Computed values

r²SCAN ΔSCF on r²SCAN+rVV10 geometries predicts that an F atom (bonded to Al of the surface) of intact adsorbed ClF3 on a-Al2O3 (7.2 F/nm²) (coverage 0.90 per nm²) (remark: not checked against measurements; one small patch, and a learned potential made the glass; the surface is metastable, as it has a lower form; partly dissociated, with a bond stretched by over 18%; a bond of the surface opens) has a core-level F 1s binding-energy shift (relative to F bonded to Cl in gaseous ClF3, 1.71 Å from its heavy neighbour) of -0.40 eV, an initial-state part of the F 1s shift (relative to F bonded to Cl in gaseous ClF3, 1.71 Å from its heavy neighbour) of 0.36 eV and a final-state (screening) part of the F 1s shift (relative to F bonded to Cl in gaseous ClF3, 1.71 Å from its heavy neighbour) of -0.76 eV. PBEsol ΔSCF on r²SCAN geometries gives a fluorine–germanium defect pair (F_i–Ge_Si) in alpha-quartz silica (space group #154) (charge -1, atom: F with 1 Ge at 1.84 Å, part of the defect) (remark: such values missed their lab check, which had only other elements) a core-level F 1s binding-energy shift (relative to F on O's site at charge +1) of -7.28 eV. HSE06 ΔSCF on r²SCAN+rVV10 geometries predicts that an F atom (in F5Mo; bonded to Mo, and to Hf of the surface; one of 3 alike) of the adsorbed product of the step O-H* + MoF6 → O-MoF5* + HF on hydroxylated monoclinic HfO2(-111) surface (2.3 terminal OH/nm², 2.3 bridging OH/nm²) (coverage 0.76 per nm²) (remark: not checked against measurements; the product may have lower forms) has a core-level F 1s binding-energy shift (relative to F bonded to Mo in gaseous MoF6) of -3.28 eV.